{"compound": "magnesium-doped wurtzite BeO (41.7% of cation sites)", "system": "fully relaxed, one Be28Mg20O48 SQS, uniform switching through the layered hexagonal (P6_3/mmc) structure", "method": "r2SCAN+rVV10", "remark": "this method missed its lab check; real films switch at far lower fields", "intrinsic coercive field from the path's steepest slope (forward) [MV/cm]": 32.6, "intrinsic coercive field from the path's steepest slope (backward) [MV/cm]": 38.3}
{"compound": "w-ZnO with 4.17% Y and 2.08% compensating vacancies on the cation sublattice", "system": "fully relaxed, one Zn45Y2O48 SQS, uniform switching through the layered hexagonal (P6_3/mmc) structure", "method": "r2SCAN+rVV10", "remark": "this method missed its lab check; includes an atom's hop to another site; real films switch at far lower fields", "intrinsic coercive field from the path's steepest slope (forward) [MV/cm]": 18.3, "intrinsic coercive field from the path's steepest slope (backward) [MV/cm]": 18.1}
{"compound": "Pca2₁ HfO2 with 6.25% Y on cation sites, compensated by vacancies on 1.56% of O sites", "system": "(001)-oriented film at 0% epitaxial strain, biaxial, one Hf30Y2O63 special quasirandom structure, uniform switching in which polar layers become spacers and vice versa", "method": "r2SCAN+rVV10", "remark": "this method missed its lab check; real films switch at far lower fields", "intrinsic coercive field from the path's steepest slope (forward) [MV/cm]": 14.4, "intrinsic coercive field from the path's steepest slope (backward) [MV/cm]": 10.6}
{"compound": "polar Pca2₁ phase of ZrO2 with 6.25 cat.% Sc and 3.12 cat.% Mo", "system": "zero external stress, single Zr29Sc2MoO64 SQS cell, concerted ferroelectric switching by O migration across the cation layers via Pbcm", "method": "r2SCAN+rVV10", "remark": "this method missed its lab check; real films switch at far lower fields", "intrinsic coercive field from the path's steepest slope (forward) [MV/cm]": 13.7, "intrinsic coercive field from the path's steepest slope (backward) [MV/cm]": 13.7}
{"compound": "polar orthorhombic ZrO2 (Pca2₁) with N on 3.12% of anion sites, charge-compensated by vacancies on 1.56% of O sites", "system": "(001) orientation, 0% equibiaxial strain, Zr32O61N2 simulation cell, homogeneous switching through the tetragonal (T) phase", "method": "r2SCAN", "remark": "the same calculation in r2SCAN+rVV10 missed its lab check; real films switch at far lower fields", "intrinsic coercive field from the path's steepest slope (forward) [MV/cm]": 9.0, "intrinsic coercive field from the path's steepest slope (backward) [MV/cm]": 6.6}
{"compound": "Pca2₁ Hf0.5Zr0.5O2 with 3.12% Sr on cation sites, compensated by vacancies on 1.56% of O sites", "system": "(111)-oriented film at +1% epitaxial strain, biaxial, one Zr16Hf15SrO63 special quasirandom structure, uniform switching in which polar layers become spacers and vice versa", "method": "r2SCAN+rVV10", "remark": "this method missed its lab check; real films switch at far lower fields", "intrinsic coercive field from the path's steepest slope (forward) [MV/cm]": 10.6, "intrinsic coercive field from the path's steepest slope (backward) [MV/cm]": 10.3}
{"compound": "polar orthorhombic (Pca21) Hf0.5Zr0.5O2 with Sn on 6.25% of the cation sites", "system": "(111) film at +2% biaxial strain, one quasi-random Hf15Zr15Sn2O64 cell, uniform polarization reversal through the tetragonal structure", "method": "r2SCAN+rVV10", "remark": "this method missed its lab check; real films switch at far lower fields", "intrinsic coercive field from the path's steepest slope (forward) [MV/cm]": 10.5, "intrinsic coercive field from the path's steepest slope (backward) [MV/cm]": 10.9}
{"compound": "polar orthorhombic (Pca21) ZrO2 with Ti on 12.5% of the cation sites", "system": "(001) film at -2% biaxial strain, one quasi-random Zr28Ti4O64 cell, uniform polarization reversal with the polar and spacer layers swapping roles", "method": "r2SCAN", "remark": "the same calculation in r2SCAN+rVV10 missed its lab check; real films switch at far lower fields", "intrinsic coercive field from the path's steepest slope (forward) [MV/cm]": 10.0, "intrinsic coercive field from the path's steepest slope (backward) [MV/cm]": 9.5}
{"compound": "Pca2₁ HfO2 with 6.25% La on cation sites, compensated by vacancies on 1.56% of O sites", "system": "(001)-oriented film at 0% epitaxial strain, biaxial, one Hf30La2O63 special quasirandom structure, uniform switching in which polar layers become spacers and vice versa", "method": "PBEsol", "remark": "the same calculation in r2SCAN+rVV10 missed its lab check; real films switch at far lower fields", "intrinsic coercive field from the path's steepest slope (forward) [MV/cm]": 18.0, "intrinsic coercive field from the path's steepest slope (backward) [MV/cm]": 7.9}
{"compound": "polar orthorhombic (Pca2_1) ZrO2, Ca on 3.12% of cation sites, compensating O vacancies on 1.56% of O sites, uncompensated O vacancies on 3.12% of O sites", "system": "stress-free, one SQS (Zr31CaO61), homogeneous switching, polar layers become spacers and spacers become polar", "method": "PBEsol", "remark": "the same calculation in r2SCAN+rVV10 missed its lab check; an electronic state is unsure; real films switch at far lower fields", "intrinsic coercive field from the path's steepest slope (forward) [MV/cm]": 7.2, "intrinsic coercive field from the path's steepest slope (backward) [MV/cm]": 4.1}
{"compound": "Pca2₁ ZrO2 with 6.25% In on cation sites, compensated by vacancies on 1.56% of O sites", "system": "(001)-oriented film at 0% epitaxial strain, biaxial, one Zr30In2O63 special quasirandom structure, uniform switching in which polar layers become spacers and vice versa", "method": "LDA", "remark": "the same calculation in r2SCAN+rVV10 missed its lab check; real films switch at far lower fields", "intrinsic coercive field from the path's steepest slope (forward) [MV/cm]": 7.9, "intrinsic coercive field from the path's steepest slope (backward) [MV/cm]": 7.3}
{"compound": "Mg/Ta co-substituted wurtzite GaN with cation-site fractions of 16.7% Mg and 8.33% Ta", "system": "fully relaxed, one Ga36Mg8Ta4N48 SQS, uniform switching through the layered hexagonal (P6_3/mmc) structure", "method": "r2SCAN", "remark": "the same calculation in r2SCAN+rVV10 missed its lab check; real films switch at far lower fields", "intrinsic coercive field from the path's steepest slope (forward) [MV/cm]": 33.5, "intrinsic coercive field from the path's steepest slope (backward) [MV/cm]": 31.7}
{"compound": "polar orthorhombic (Pca21) Hf0.5Zr0.5O2 with Sr on 6.25% of the cation sites and Ta on 12.5% of the cation sites", "system": "stress-free, one quasi-random Hf13Zr13Ta4Sr2O64 cell, uniform polarization reversal with oxygen crossing the cation planes, through Pbcm", "method": "r2SCAN+rVV10", "remark": "this method missed its lab check; real films switch at far lower fields", "intrinsic coercive field from the path's steepest slope (forward) [MV/cm]": 14.0, "intrinsic coercive field from the path's steepest slope (backward) [MV/cm]": 15.4}
{"compound": "cation–anion codoped Pca2₁ HfO2 (Al on 6.25% of cation sites, H on 3.12% of anion sites)", "system": "stress-free, one Hf30Al2O62H2 SQS, homogeneous ferroelectric reversal along the tetragonal-mediated path", "method": "r2SCAN", "remark": "the same calculation in r2SCAN+rVV10 missed its lab check; the tetragonal structure is distorted; real films switch at far lower fields", "intrinsic coercive field from the path's steepest slope (forward) [MV/cm]": 16.8, "intrinsic coercive field from the path's steepest slope (backward) [MV/cm]": 9.8}
{"compound": "Pca2₁ Hf0.5Zr0.5O2 with 3.12% Ba on cation sites, compensated by vacancies on 1.56% of O sites", "system": "+1% biaxially strained (001) film, disorder represented by a single Zr16Hf15BaO63 SQS, concerted polarization flip via Pbcm as the oxygens pass between cations from one side of their plane to the other", "method": "r2SCAN", "remark": "the same calculation in r2SCAN+rVV10 missed its lab check; real films switch at far lower fields", "intrinsic coercive field from the path's steepest slope (forward) [MV/cm]": 17.3, "intrinsic coercive field from the path's steepest slope (backward) [MV/cm]": 16.9}
{"compound": "Zn/Si co-substituted wurtzite AlN with cation-site fractions of 16.7% Zn and 16.7% Si", "system": "+2% biaxially strained (0001) film, disorder represented by a single Al32Zn8Si8N48 SQS, concerted polarization flip through the flat-layered hexagonal structure", "method": "r2SCAN", "remark": "the same calculation in r2SCAN+rVV10 missed its lab check; real films switch at far lower fields", "intrinsic coercive field from the path's steepest slope (forward) [MV/cm]": 35.6, "intrinsic coercive field from the path's steepest slope (backward) [MV/cm]": 35.5}
{"compound": "polar orthorhombic (Pca21) HfO2 with Ce on 12.5% of the cation sites", "system": "(001) film at -2% biaxial strain, one quasi-random Hf28Ce4O64 cell, uniform polarization reversal with the polar and spacer layers swapping roles", "method": "r2SCAN", "remark": "the same calculation in r2SCAN+rVV10 missed its lab check; real films switch at far lower fields", "intrinsic coercive field from the path's steepest slope (forward) [MV/cm]": 15.1, "intrinsic coercive field from the path's steepest slope (backward) [MV/cm]": 13.7}
{"compound": "Pca21 HfO2 with N replacing 3.12% of the anions and H replacing 3.12% of the anions", "system": "stress-free Hf32O60N2H2 supercell, uniform ferroelectric switching through the tetragonal phase", "method": "PBEsol", "remark": "the same calculation in r2SCAN+rVV10 missed its lab check; real films switch at far lower fields", "intrinsic coercive field from the path's steepest slope (forward) [MV/cm]": 18.1, "intrinsic coercive field from the path's steepest slope (backward) [MV/cm]": 14.8}
{"compound": "Pca2₁ Hf0.5Zr0.5O2 with 6.25% Lu on cation sites, compensated by vacancies on 1.56% of O sites", "system": "(111)-oriented film at +2% epitaxial strain, biaxial, one Hf15Zr15Lu2O63 special quasirandom structure, uniform switching in which polar layers become spacers and vice versa", "method": "r2SCAN", "remark": "the same calculation in r2SCAN+rVV10 missed its lab check; real films switch at far lower fields", "intrinsic coercive field from the path's steepest slope (forward) [MV/cm]": 7.2, "intrinsic coercive field from the path's steepest slope (backward) [MV/cm]": 6.9}
{"compound": "Pca2₁ ZrO2 with 6.25% Sr on cation sites, compensated by vacancies on 3.12% of O sites", "system": "+2% biaxially strained (001) film, disorder represented by a single Zr30Sr2O62 SQS, concerted polarization flip via Pbcm as the oxygens pass between cations from one side of their plane to the other", "method": "PBEsol", "remark": "the same calculation in r2SCAN+rVV10 missed its lab check; real films switch at far lower fields", "intrinsic coercive field from the path's steepest slope (forward) [MV/cm]": 15.0, "intrinsic coercive field from the path's steepest slope (backward) [MV/cm]": 15.1}
{"compound": "Zn/Si co-substituted wurtzite Al0.67Sc0.33N with cation-site fractions of 4.17% Zn and 4.17% Si", "system": "fully relaxed, one Al28Sc16Si2Zn2N48 SQS, uniform switching through the layered hexagonal (P6_3/mmc) structure", "method": "PBEsol", "remark": "the same calculation in r2SCAN+rVV10 missed its lab check; real films switch at far lower fields", "intrinsic coercive field from the path's steepest slope (forward) [MV/cm]": 8.9, "intrinsic coercive field from the path's steepest slope (backward) [MV/cm]": 8.9}
{"compound": "Pca2₁ HfO2 with 6.25% Ca on cation sites, compensated by vacancies on 3.12% of O sites", "system": "+2% biaxially strained (001) film, disorder represented by a single Hf30Ca2O62 SQS, concerted polarization flip via Pbcm as the oxygens pass between cations from one side of their plane to the other", "method": "PBEsol", "remark": "the same calculation in r2SCAN+rVV10 missed its lab check; real films switch at far lower fields", "intrinsic coercive field from the path's steepest slope (forward) [MV/cm]": 18.2, "intrinsic coercive field from the path's steepest slope (backward) [MV/cm]": 18.2}
{"compound": "Se-substituted polar orthorhombic HfO2 (Pca2_1) with Se on 1.56% of the anion sites", "system": "stress-free Hf32O63Se supercell, uniform ferroelectric switching through the tetragonal phase", "method": "LDA", "remark": "the same calculation in r2SCAN+rVV10 missed its lab check; the tetragonal structure is no minimum here, so the path may pass by others; real films switch at far lower fields", "intrinsic coercive field from the path's steepest slope (forward) [MV/cm]": 17.1, "intrinsic coercive field from the path's steepest slope (backward) [MV/cm]": 17.1}
{"compound": "polar Pca2₁ phase of ZrO2 with 3.12 cat.% Sr and 6.25 cat.% Nb", "system": "zero external stress, single Zr29Nb2SrO64 SQS cell, concerted ferroelectric switching by O migration across the cation layers via Pbcm", "method": "LDA", "remark": "the same calculation in r2SCAN+rVV10 missed its lab check; real films switch at far lower fields", "intrinsic coercive field from the path's steepest slope (forward) [MV/cm]": 15.1, "intrinsic coercive field from the path's steepest slope (backward) [MV/cm]": 15.4}